Calculated properties

| Formula | Functional | Phonon-screened binding energy E_b of the lowest-energy exciton [eV] | Ground-state exciton radius with lattice screening [Å] | Relative reduction in the lowest exciton's binding energy due to phonon screening [%] | Phonon energy at which the cumulative ionic screening reaches 90% of its total [meV] |
|---|---|---|---|---|---|
| defect chalcopyrite ZnGa2Se4 | DFT (r2SCAN) | 0.0201 | 35.7 | 43 | 34 |